Simulation summary

- the gas-phase dissociative electron attachment e⁻ + InCl(OH) → In(OH) + Cl⁻: PBE0-D3(BJ)//ωB97X-D3(BJ) (remark: not checked against measurements) reaction threshold energy from thermochemistry at 0 K -1.44 eV
- gas-phase dissociative electron attachment e⁻ + PhCOOH → C7H5O2⁻ (SMILES [O]C(=O)c1ccccc1) + H, parent molecule: benzoic acid: B2GP-PLYP-D3(BJ)//ωB97X-D3(BJ) (remark: not checked against measurements) reaction threshold energy from thermochemistry at 0 K 1.03 eV
- dissociative electron capture by gaseous AgCl(N2) to give Ag(N2)⁻ and atomic chlorine: B2GP-PLYP-D3(BJ)//ωB97X-D3(BJ) (remark: not checked against measurements) reaction threshold energy from thermochemistry at 0 K 2.48 eV
- gas-phase ion-pair formation e⁻ + InH(NMe2)2 → In(NMe2)2⁺ + H⁻ + e⁻: r²SCAN-D4//ωB97X-D3(BJ) (remark: not checked against measurements; a ground state's spin is unsure) reaction threshold energy from thermochemistry at 0 K 8.58 eV